{"compound": "LaIn3", "space_group": "Pm-3m, no. 221", "system": "(111) facet, thickness t = 13.9 Å", "method": "vdW-DF-C09", "workfunction [eV]": 3.43}